Simulation summary

| Formula | Space group | System | Functional | Remark | Result |
|---|---|---|---|---|---|
| ordered W0.5Mo0.5 | P4/nmm | - | PBEsol | - | DOS within ~0.2 eV of EF 0.553 states/eV per atom |
| ScCuGa2 | Cmcm | (010) slab, 9.6 Å film | PBEsol | - | DOS within ~0.2 eV of EF 0.487 states/eV per atom |
| Sr2Cu | I4/mmm | (100) slab, 9.5 Å film | PBEsol | - | DOS within ~0.2 eV of EF 0.955 states/eV per atom |
| V3Al | P4/mmm | (110) slab, 10.8 Å film | SOGGA | - | DOS within ~0.2 eV of EF 0.956 states/eV per atom |
| Sc6As2S | C2/m | (110) surface, 10.6 Å film | r2SCAN | - | DOS within ~0.2 eV of EF 1.178 states/eV per atom |
| Pd3AgTe | P2_1/m | (010) slab, 7.1 Å film | r2SCAN | - | DOS within ~0.2 eV of EF 0.501 states/eV per atom |
| YPd2Si2 | - | (100) film, about 8 Å thick | HSE06 | doubtful | DOS within ~0.2 eV of EF 0.443 states/eV per atom |
| PdAuAl4 | P4/mmm | - | optB88-vdW | - | DOS within ~0.2 eV of EF 0.349 states/eV per atom |
| Ca3PdIn3Sn2 | P-62m | (10-10) slab, 13.1 Å film | r2SCAN | doubtful | DOS within ~0.2 eV of EF 0.486 states/eV per atom |
| Ir3Zn | Imm2 | - | LDA | - | DOS within ~0.2 eV of EF 0.486 states/eV per atom; average vF 5.302 10⁵ m/s |
| HfZrAuAg | P4mm | (110) surface, 4.9 Å film | PBEsol | - | DOS within ~0.2 eV of EF 1.018 states/eV per atom |
| MgSc2Ir | - | (110)-oriented film, about 9 Å thick (on the ordered crystal's own axes) | HISS | - | DOS within ~0.2 eV of EF 0.580 states/eV per atom |
| CrNiP | Pnma | (001) slab, 6.7 Å film | optPBE-vdW | not the ground state | DOS within ~0.2 eV of EF 0.830 states/eV per atom; DOS spin polarization near EF 16.42 %; maximum local spin moment 2.851 Bohr magnetons |
| MgSc5Zn4 | P4/mmm | (101) surface, 9.7 Å film | r2SCAN | - | DOS within ~0.2 eV of EF 1.035 states/eV per atom |
| V4Fe5Al | P4/mmm | (110) slab, 8.0 Å film | PBEsol | - | DOS within ~0.2 eV of EF 0.714 states/eV per atom; maximum local spin moment 0.000 Bohr magnetons |
| Zn2Ga2Al3 | C2/m | - | HSE06 | - | DOS within ~0.2 eV of EF 0.316 states/eV per atom |